DFT results

Ca2Ni3CuGa4 (P-4m2) by r2SCAN -> a-axis length 4.188 Å, unit-cell parameter c 9.523 Å